Computed values

We ran r²SCAN on Li2SiAs2 (space group Ibam) and found that its nearest-neighbour bond length d(Si–As) is 2.37 Å and its nearest-neighbour bond length d(Li–As) is 2.58 Å. We ran r²SCAN on Cs2CdP2O7 (space group Pnma) and found that its nearest-neighbour bond length d(P–O) is 1.50 Å, its nearest-neighbour bond length d(Cd–O) is 2.18 Å and its nearest-neighbour bond length d(Cs–O) is 2.90 Å. We ran r2SCAN+rVV10 on Cs2AgPmCl6 (space group Fm-3m) and found that its nearest-neighbour bond length d(Ag–Cl) is 2.69 Å, its nearest-neighbour bond length d(Pm–Cl) is 2.69 Å and its nearest-neighbour bond length d(Cs–Cl) is 3.81 Å. We ran r²SCAN on Ni6RuPt (space group P4/mmm) and found that its NN Ni–Ni separation is 2.53 Å, its nearest-neighbour bond length d(Ni–Ru) is 2.53 Å and its nearest-neighbour bond length d(Ni–Pt) is 2.56 Å.